Calculated properties

Rh2Cu5 in C2/c, no. 15, (001) surface plane, 10.0 Å slab | HSEsol | E_vac − EF: 4.41 eV
Cu2P in Fm-3m, no. 225, (111) surface plane, 15.6 Å slab | DFT (LDA) | E_vac − EF: 5.22 eV
MgCd2Cl6, neutral Cl vacancy (next to 3 Cd) in a sheet, 27-atom cell | PBEsol+D3 (remark: doubtful) | E_vac − EF: 5.18 eV
MnIrCoAl in F-43m, no. 216, (110) surface plane, 4.1 Å slab | PBEsol+SOC | E_vac − EF: 4.83 eV
Ta5Mo4Pt in P4/mmm, no. 123, (101) surface plane, 12.6 Å slab | HISS (remark: doubtful: the cells may differ in a second way, such as a distortion that only some of them made, so their differences needn't come from the stated change) | E_vac − EF: 3.67 eV
Mo6Ag in Fmmm, (001) surface, 15.8 Å film | AM05 | E_vac − EF: 4.28 eV
MoPt5Cu4 in P4/mmm, (110) surface, 5.8 Å film | DFT-PBEsol | E_vac − EF: 5.29 eV
SnTe5, (100) film, about 11 Å thick, with S for the outermost Te | SOGGA | E_vac − EF: 5.59 eV
Pd2In3, (100) film, about 11 Å thick, with Tl for the outermost In | vdW-DF3-opt1 | E_vac − EF: 4.49 eV
IrNi3B2 in C2/m, (100) surface, 11.3 Å film | DFT-PBEsol | E_vac − EF: 5.21 eV
Ta3Cr in P4/mmm, no. 123, (110) surface plane, 4.5 Å slab | hybrid DFT (HSE06) | E_vac − EF: 4.55 eV
La3Pd2NiSn3 in P-62m, (10-10) surface, 6.6 Å film | DFT-PBEsol | E_vac − EF: 2.73 eV
CoNi3 in R-3m, no. 166, (10-10) surface plane, 5.6 Å slab | DFT (r2SCAN) | E_vac − EF: 4.58 eV
BaBi5 in Immm, no. 71, (100) surface plane, 10.1 Å slab | DFT-PBEsol | E_vac − EF: 3.60 eV
Au2Cu in I4/mmm, no. 139, (001) surface plane, 11.0 Å slab | hybrid DFT (HSE06) | E_vac − EF: 4.92 eV
LaRhGe in P6_3/mmc, no. 194, (11-20) surface plane, 8.5 Å slab | HSEsol | E_vac − EF: 3.86 eV
LiCu2Si in Fm-3m, no. 225, (110) surface plane, 4.0 Å slab | DFT-PBEsol | E_vac − EF: 3.57 eV
TaPd3 in Pmmn, no. 59, (100) surface plane, 6.8 Å slab | DFT-PBEsol | E_vac − EF: 4.88 eV
TiPdAu in I4mm, no. 107, (110) surface plane, 9.4 Å slab | DFT (r2SCAN) | E_vac − EF: 4.61 eV
WFePt2 in I4/mmm, (100) surface, 3.8 Å film | hybrid DFT (HSE06) | E_vac − EF: 5.07 eV
Au3Ag4In2 in C2/m, (001) surface, 8.2 Å film | DFT-PBEsol | E_vac − EF: 4.68 eV
HfZrNb2N4 in P3m1, no. 156, (11-20) surface plane, 4.6 Å slab | DFT-PBEsol | E_vac − EF: 3.84 eV
CrMnAl2 in P4mm, no. 99, (110) surface plane, 8.2 Å slab | DFT (r2SCAN) | E_vac − EF: 4.66 eV
TaNi4Ga in C2/m, no. 12, (010) surface plane, 3.9 Å slab | DFT (r2SCAN) | E_vac − EF: 4.68 eV
Hf2Nb2CN2 in Imm2, no. 44, (100) surface plane, 11.0 Å slab | DFT (r2SCAN) | E_vac − EF: 3.03 eV
Zr3N in R-3c, no. 167, (11-20) surface plane, 14.0 Å slab | vdW-DF-cx | E_vac − EF: 2.50 eV
MgZr2N3 in Pnma, no. 62, (001) surface plane, 4.8 Å slab | hybrid DFT (HSE06) | E_vac − EF: 2.77 eV
Hf2TaSe6, two-dimensional structure | hybrid DFT (HSE06) | E_vac − EF: 4.98 eV
K2AuCoO4 in Amm2, no. 38, (010) surface plane, 11.1 Å slab | DFT-PBEsol | E_vac − EF: 3.19 eV
Ti2NbB4 in Immm, no. 71, (010) surface plane, 8.1 Å slab | r2SCAN+SOC | E_vac − EF: 4.48 eV
TaNbC2 in I4_1/amd, no. 141, (001) surface plane, 6.7 Å slab | vdW-DF | E_vac − EF: 3.39 eV
SrOs2O6 in P-31m, no. 162, (10-11) surface plane, 10.2 Å slab | r2SCAN+D3(BJ)-ATM | E_vac − EF: 4.53 eV